Simulation summary

With DFT (PBEsol), we obtain for the Ir-first type-A NiSi2 contact to 3 × 10²⁰ cm⁻³ doped Si a work of separation of 2.59 J m-2 and a depth of the Fermi level in the slab's own bands of 0.00 eV.